Crystal & Case & Functional & Remark & Average phonon-defect scattering rate at 0.5 THz due to force-constant changes only [ns⁻¹] & Average phonon-defect scattering rate at 1 THz due to force-constant changes only [ns⁻¹] \\
\hline
ZnO (zinc oxide) & arsenic-on-zinc substitution, +3 charge state, 1 × 10²⁰ defects per cm³, excluding phonon scattering by free carriers & PBEsol (partly with r2SCAN force constants) + T-matrix and Boltzmann transport & the same calculation in r2SCAN missed its lab check on dopants that give free carriers; the defect's scattering is probably a little low; the longest shear waves are probably too slow & 0.051 & 0.76 \\